Simulation summary

Q: What does r2SCAN on r2SCAN+rVV10 geometries give for an N atom (in H8NSi3; bonded to 3 Si) of reacted trisilylamine (split into H8NSi3 (on Si) and H (on Si)) on bare Si(100), with buckled dimers (p(2×2)) (coverage 0.85 per nm²) (remark: other products may be lower)?
A: The initial-state Bader charge of N (no core hole) is -2.31 e, the final-state partial charge on N from Bader analysis, including the charge of the core hole is -1.74 e and the core-hole-induced increase in the adsorbate's Bader electron count (overestimates CT) is 0.48.

Q: What does HSE06 on r2SCAN+rVV10 geometries give for wurtzite-type Al0.83Sc0.17N containing O at 12.5% of anion sites and charge-balancing cation vacancies at 4.17% of cation sites (stress-free, Al38Sc8N42O6 SQS supercell, one configuration) (remark: this method missed its lab check)?
A: The computed band gap (counting any defect levels) is 4.4 eV.

Task: estimate the r2SCAN+rVV10 result for the reaction O-H* + InCl3 → O-InCl2* + HCl (first ligand exchange) on (010)-oriented β-Ga2O3 with a hydroxylated surface, 5.8 terminal and 5.8 bridge-bonded OH per nm² (1.37 nm² simulation cell).
Answer: In-O bond length of the newly formed bond in the product 2.07 Å

Q: What does r2SCAN give for an O atom (neighbours Zn at 1.89 Å (which has 4 O), Zn at 1.96 Å (5 O), In at 1.98 Å (5 O); 2.5 Å from the defect) at an O vacancy holding one H (charge -1; as H on metal; the missing O was bonded to 4 In; nearest metals Ga at 1.7 Å, In at 1.7 Å, In at 1.8 Å, In at 3.2 Å and Zn at 3.6 Å) in amorphous mixed oxide of indium, gallium and zinc in the atomic proportions 4:1:1 (remark: such values missed their lab check; a learned potential made the glass; it may ionize in a larger cell; metals trap two of the electrons, and in HSE06 such forms are almost never as stable as charge +1)?
A: The ¹⁷O quadrupolar coupling constant C_Q is -4.74 MHz and the electric field gradient asymmetry parameter is 0.85.

Task: estimate the r2SCAN+rVV10 result for the 180° domain wall on (10-10) in wurtzite ZnS (the zigzag inversion boundary IDB*, at +2% biaxial strain across the polar axis) (remark: not checked against measurements; small changes of the gap are unreliable).
Answer: computed band gap (of a single domain, on the supercell's k-mesh) 2.7 eV, computed band gap (with the walls, on the supercell's k-mesh) 2.7 eV, upward shift of the valence band top from its single-domain position 0.03 eV and ΔE_c relative to a single domain 0.01 eV

Task: estimate the HSE06-D3(BJ)//r2SCAN+rVV10 result for the ligand transfer F* + AlCl(CH3)2 → CH3* + AlFCl(CH3), which hands CH3 to a top Ga atom (originally bonded to 5 F) on fivefold site of GaF3(01-12) (in-plane supercell area: 2.01 nm2) (remark: not checked against measurements).
Answer: energy of adsorption before the reaction step (negative if bound) -2.21 eV, ΔE_r from isolated reactants to desorbed products -0.35 eV, ΔE_rxn (separated reactants → adsorbed products, before desorption) -2.51 eV and desorption energy of the volatile product 2.16 eV

Task: estimate the r2SCAN+rVV10//rev-vdW-DF2 result for the reaction CH3OH* → CH3* + OH* on Si-terminated hexagonal MoSi2(10-11) (remark: the same calculation in rev-vdW-DF2 missed its lab check; a structure isn't fully relaxed).
Answer: activation barrier relative to the adsorbed reactant 0.77 eV and transition-state energy referenced to the vapor-phase reactant 0.04 eV

Task: estimate the r2SCAN (VASP) result for Mg_Al at the (111) intrinsic stacking fault in AlP (F-43m, no. 216) (charge state -1).
Answer: Bader charge on Mg at the site closest to the fault plane 1.6 e, distance from Mg on the site closest to the fault plane to its nearest P neighbor 2.485 Å, off-center displacement of Mg at the site closest to the fault plane 0.00 Å, net atomic charge of Mg from Bader analysis, far from the fault 1.6 e, shortest Mg–P bond length far from the fault 2.478 Å and off-center displacement of Mg far from the fault 0.01 Å

Task: estimate the ωB97M-V/SMD//B3LYP-D4 with no outer waters result for aqueous [La(OH)2(H2O)5]⁺ (distorted pentagonal bipyramidal, singlet).
Answer: minimum lanthanum–hydroxide Wiberg bond index 0.49, La–OH Wiberg bond order (highest value) 0.74, smallest La–O(water) Wiberg bond index (WBI) 0.19 and maximum lanthanum–water bond order (Wiberg) 0.25

Q: What does PBE0-D3(BJ) give for gaseous NbF4(NMe2)?
A: The shortest Nb-F distance, centre to ligand is 1.862 Å, the longest Nb–F coordination distance at the Nb center is 1.882 Å, the Nb-N bond length (central atom to ligand) is 1.910 Å, the IAO partial charge of the central Nb atom is 2.03 e and the Bader partial charge on the Nb centre is 2.96 e.

Task: estimate the r2SCAN result for a Zn atom (bonded to 4 O; 3.87 Å from the defect) at an O vacancy (charge 0; the missing O was bonded to 2 Ga and 1 Zn; nearest metals Ga at 1.6 Å, Ga at 1.7 Å, Zn at 1.8 Å, Ga at 3.7 Å and Zn at 3.9 Å) in amorphous mixed oxide of indium, gallium and zinc in the atomic proportions 1:3:2 (remark: such values missed their lab check; a learned potential made the glass).
Answer: C_Q(⁶⁷Zn) 25.9 MHz and electric field gradient asymmetry parameter 0.42

Q: What does r2SCAN on r2SCAN+rVV10 geometries give for an O atom (bonded to C and Al; accepting an H bond from O; one of 2 alike) of intact adsorbed Al(OiPr)3 on silanol-terminated SiO2 (α-cristobalite, (101) face) with 4.9 single ≡Si–OH sites per nm² (coverage 0.61 × 10¹⁴ cm⁻²)?
A: The initial-state Bader charge of O (no core hole) is -1.37 e, the final-state partial charge on O from Bader analysis, including the charge of the core hole is -0.77 e, the core-hole-induced increase in the adsorbate's Bader electron count (overestimates CT) is 0.09 and the range of initial-state O 1s core-level shifts among like atoms (max − min) is 0.15 eV.

Task: estimate the PBE0-D3(BJ) result for the gas-phase reaction SiH2Cl2 → SiH2Cl + Cl (remark: not checked against measurements).
Answer: ΔH_rxn at 298 K 451.0 kJ mol⁻¹ and ΔS_reaction (T = 298 K, P = 1 bar) 140 J/(mol K)

Q: What does r2SCAN give for Co_i migration in Ti (P63/mmc, no. 194)?
A: The Co magnetic moment in the lowest-energy configuration is 0.0 μ_B, the relaxation volume in the lowest-energy state is 12.6 Å^3 and the closest Co-Ti contact in the lowest-energy structure is 2.03 Å.

Q: What does rev-vdW-DF2 give for the band of the O-H stretch of hydrogen-bonded OH bonded to Hf (one mode per cell) on a-HfO2 terminated by OH at an areal density of 6.7 nm⁻² (slab model with a cell area of 1.2 nm²) (remark: not checked against measurements; one small patch, and a learned potential made the glass)?
A: The absolute IR intensity A per cell (E-field perpendicular to the surface) is 35 km/mol.

Task: estimate the HSE06 on r2SCAN geometries result for an O atom (bonded to 1 In, 1 Ga and 1 Zn at 1.81 to 2.10 Å) in amorphous mixed oxide of indium, gallium and zinc in the atomic proportions 2:2:1 (defect-free, melt-quenched sample 2) (remark: such values missed their lab check; a learned potential made the glass; the sign means little, as η is near 1).
Answer: ¹⁷O quadrupolar coupling constant C_Q -5.35 MHz

Task: estimate the LDA result for the perovskite phase of PbSnO3 (fully optimized at 0 GPa, space group R3c, pseudocubic axes chosen so that a ≤ b ≤ c) (remark: not checked against measurements).
Answer: average bond angle at anions shared by neighboring octahedra 159.6 deg and maximum angular distortion of the unit cell from 90° 0.2 deg

Task: estimate the HSE06 on r2SCAN+rVV10 geometries result for Ga-substituted Al0.67Sc0.33N in the layered hexagonal phase, kept flat, with Ga at 16.7% cation-site occupancy (epitaxially strained to the (0001) plane of the wurtzite phase at 0% biaxial strain, single Al24Sc16Ga8N48 SQS) (remark: not checked against measurements).
Answer: total energy relative to the wurtzite-structure film 268.1 meV per formula unit

Q: What does HSE06 on r2SCAN geometries give for a Zn atom (bonded to 3 O and 1 H; to 4 O without the defect; 1.89 Å from the defect) at an O vacancy holding one H (charge +1; as H on metal; the missing O was bonded to 1 In, 2 Ga and 1 Zn; nearest metals Ga at 2.0 Å, Ga at 2.0 Å, Zn at 2.1 Å, In at 2.4 Å and Zn at 3.7 Å) in a-InGaZnO4 (low density, 5.24 g/cc) (remark: such values missed their lab check; a learned potential made the glass; the structure isn't a minimum in HSE06)?
A: The C_Q(⁶⁷Zn) is -35.1 MHz.

Task: estimate the ωB97X-D3(BJ) result for gaseous SnCl3(OH)⁺ (doublet, cation of: trichloro(hydroxo)tin).
Answer: Hirshfeld charge of the tin atom 0.76 e, algebraically smallest Hirshfeld charge of an individual chlorine atom 0.00 e, most positive Hirshfeld charge on a single Cl atom 0.10 e, charge on the hydroxy group from Hirshfeld population analysis 0.12 e, Hirshfeld spin population ρ_spin(Sn) 0.01 and lowest integrated spin density on a single Cl atom (Hirshfeld partitioning) -0.01

Task: estimate the LC-ωPBE-D3(BJ)/SMD//B3LYP-D4 result for aqueous-phase splitting by the OH⁻ ion of the Al–N linkage in the [Al(OH)3–NH2]⁻ cluster representing AlN at high pH (3 extra explicit H2O, [etchant] = 1 M, hydrolysis pathway) (remark: this method missed its lab check; continuum solvation is poor at so high a charge; includes the metal's uptake of water; the metal may hold too few waters).
Answer: complexation free energy at 25 °C (reactant complex minus separated reactants) -5.5 kJ mol⁻¹, Gibbs free energy of activation for Al–N bond cleavage at 25 °C relative to the separated reactants 3.5 kJ mol⁻¹ and ΔG of the product complex vs. separated reactants (25 °C) -22.5 kJ mol⁻¹

Task: estimate the ωB97X-D3(BJ) result for gaseous RuH(PF3)⁺ (triplet, cation of: hydrido(trifluorophosphine)ruthenium).
Answer: vibrational zero-point energy 0.483 eV, lowest normal-mode frequency (harmonic) 106 cm⁻¹ and highest harmonic frequency ω_max 2183 cm⁻¹

Q: What does rev-vdW-DF2 give for Ni(PF3)4 adsorbed on Al/Ni-terminated NiAl(110) precovered with 4.9 Al(CH3) per nm² (1.64 nm² cell) (remark: this method missed its lab check on clean surfaces)?
A: The adsorption energy E_ads (negative = bound) is -0.64 eV and the change in E_ads with respect to the pristine surface (positive = less strongly bound) is -0.20 eV.

Q: What does PBE0-D3(BJ)/SMD//B3LYP-D4 with 12 explicit outer waters give for the aqueous-phase conversion of [Al(H2O)6]³⁺ to [Al(C4H5NO4)(H2O)3]⁺ by uptake of C4H5NO4²⁻ and loss of 3 H2O (ligand, in any protonation state: iminodiacetate) (remark: the same calculation in ωB97M-V/SMD missed its lab check; the method's mean absolute error on like measurements is 2.2 log units; a structure keeps a stray imaginary mode)?
A: The log K for binding at 25 °C is 15.0.